{"formula": "wurtzite GaN", "sg": "P63mc", "case": "Fe on Ga's site next to a vacancy of N, charge +3, spin 5/2, about C3v symmetry, nucleus: Ga with 4 N at 1.93 to 1.97 Å, 3.29 Å from the atom with the most spin, mean of 6 alike", "xc": "HSE06 hybrid DFT", "remark": "the sign means little, as η is near 1", "e²qQ/h for ⁶⁹Ga [MHz]": 9.25, "η_Q": 0.91}